First-principles data

[DFT (PBEsol)] indium-doped tetragonal HfO2 (space group P42/nmc) with In on 6.25% of its cation sites and compensating vacancies on 1.56% of its O sites, zero stress, one Hf30In2O63 special quasirandom structure (SQS) (remark: not checked against measurements; the tetragonal cell is distorted, and is tetragonal only on average): calculated VBM–CBM gap (counting any defect levels) = 3.5 eV
[DFT (PBEsol)] antipolar orthorhombic (Pbca) ZrO2, clamped to the polar phase's (001) plane at +2% biaxial strain, in its own lowest orientation (remark: not checked against measurements): calculated VBM–CBM gap = 3.7 eV
[r2SCAN meta-GGA] monoclinic (P21/c) Hf0.5Zr0.5O2 with Si on 6.25% of the cation sites, clamped to the polar phase's (001) plane at 0% biaxial strain, in its own lowest orientation, one quasi-random Hf15Zr15Si2O64 cell (remark: not checked against measurements; the monoclinic phase is strongly distorted): calculated VBM–CBM gap (counting any defect levels) = 4.5 eV
[HSE06 on r²SCAN+rVV10 geometries] ZrO2 with the monoclinic P21/c structure and dual cation substitution by Y (6.25%) and Nb (6.25%), εxx = εyy = +2% referred to the polar phase's (001) plane, this phase's own lowest-energy orientation, one SQS realization, Zr28Y2Nb2O64 (remark: not checked against measurements): calculated VBM–CBM gap (counting any defect levels) = 4.5 eV
[HSE06 on r²SCAN+rVV10 geometries] a parallel bilayer of CdI2-type ZnCl2 on H-MoTe2 in AbA BcA stacking, sites lettered from the bottom, anions in capitals, strained to a common lattice (remark: not checked against measurements): calculated VBM–CBM gap = 1.5 eV
[r²SCAN+rVV10] 180° domain wall on the (10-10) plane in wurtzite AlN, (10-10) inversion domain boundary, IDB* structure, εxx = εyy = +3% with z ∥ c (remark: not checked against measurements; small changes of the gap are unreliable): calculated VBM–CBM gap (of a single domain, on the supercell's k-mesh) = 4.3 eV, calculated VBM–CBM gap (with the walls, on the supercell's k-mesh) = 4.2 eV, valence band edge relative to the single-domain value = 0.07 eV, conduction band offset relative to a single domain = -0.03 eV
[HSE06 on r²SCAN+rVV10 geometries] V/N co-doped o-HfO2 (nonpolar Pbcn, V on 12.5% of cation sites, N on 6.25% of anion sites), zero stress, one Hf28V4O60N4 special quasirandom structure (SQS) (remark: not checked against measurements): calculated VBM–CBM gap (counting any defect levels) = 3.7 eV
[DD-PBE0 on r²SCAN+rVV10 geometries] perovskite-type SrTiO3, (111)-oriented film under -0.5% biaxial strain, space group P-1 (remark: not checked against measurements; its symmetry isn't settled): calculated VBM–CBM gap = 3.4 eV